First-principles data

Sn3NiBa (No. 107) by PBEsol+DMFT → largest lasting moment of a d shell in the paramagnet 0.041 μB, largest instantaneous moment of a d shell 0.942 μB, mass enhancement of the quasiparticles 1.097